Calculated properties

HSE06 predicts that monoclinic Se1 Te3 Zr2 (No. 8) has a calculated band gap of 0.00 eV. HSE12 gives monoclinic Al2 As4 Ba2 Mg1(010) (No. 12) (8.1 Å film) a calculated smallest direct gap of 0.889 eV. MS-B86bl predicts that an iodine atom occupying a selenium lattice site (I_{Se}) in hexagonal Mo3 S6 Se2 Ta1 (No. 187) (1 in 8) (remark: doubtful: it includes the strain energy of another functional's geometry) has a substitution energy of 0.71 eV. PBEsol gives hexagonal Cd2 Dy1 (No. 191) a formation energy of -0.37 eV per atom. PBEsol gives a (110) film of CaP3 (about 11 Å thick) a density of states within about 0.2 eV of the Fermi level of 0.408 states/eV per atom. r²SCAN predicts that Ba3Nb2TiO9 (P-3m1) has a volume of 13.5 Å³ per atom. SevenNet-l3i5 (machine-learned potential) predicts that the neutral barium vacancy (V_{Ba}) (site 2 of 2) in trigonal Ba3 Na1 O9 Ta2 (No. 164) (45-atom cell, from the pure elements) has a formation energy of 8.40 eV. r²SCAN predicts that tetragonal B2 Co1 Cr2 (No. 127) has a lattice constant a of 5.484 Å and a lattice constant c of 2.975 Å. HSE06 predicts that Nb substituting for V in V2CdCl6 (C2/m) (1 in 6) (remark: not the ground state; doubtful: the cells may be in different spin or electronic states, so their differences needn't come from the stated change) has a calculated widest gap near the Fermi level of 2.474 eV, a calculated gap between filled and empty levels of 2.474 eV and a net spin moment of the cell of 12 μB. HSE06 gives LaPdZn2Si (Imm2) a density of states within about 0.2 eV of the Fermi level of 0.372 states/eV per atom. HSE06 gives the (10-10) surface of Au5Cu (P-62m) (17.0 Å film) a density of states within about 0.2 eV of the Fermi level of 0.238 states/eV per atom. vdW-DF2 gives triclinic Cd3 Hg2 S1 Te4(010) (No. 1) (4.5 Å film) a calculated smallest direct gap of 1.433 eV. HSE06 gives neutral zinc on the magnesium site (Zn_{Mg}) in tetragonal Cd1 Mg1 O4 Zn2 (No. 111) (32-atom cell) a calculated widest gap near the Fermi level of 2.272 eV and a calculated gap between filled and empty levels of 2.272 eV. LDA gives a neutral Te vacancy in Y8CTe3S3 (R-3m) (30-atom cell) a density of states within about 0.4 eV of the Fermi level of 0.512 states/eV per atom. r2SCAN+rVV10 gives the neutral nickel vacancy (V_{Ni}) in tetragonal Fe2 Ir9 Ni1 (No. 123) (48-atom cell, from the pure elements) (remark: doubtful: the cells may be in different spin or electronic states, so their differences needn't come from the stated change) a formation energy of -3.06 eV. r²SCAN gives the neutral nitrogen vacancy (V_{N}) (site 3 of 9) in triclinic Bi1 N9 (No. 2) (40-atom cell) a calculated widest gap near the Fermi level of 2.256 eV and a calculated gap between filled and empty levels of 0.000 eV.